Simulation summary

r2SCAN+rVV10 run on β-Si3N4(0001) terminated with 6.0 NH2 and 6.0 NH groups per nm², reaction Fe(CO)5 → Fe(CO)4* + CO (neutral ligand's displacement), 1.50 nm² slab cell finished: Bader charge of the reacting N atom at the transition state = -1.50 e, Bader charge of the reacting Fe atom at the transition state = 0.91 e, Bader charge of the reacting C atom at the transition state = 1.03 e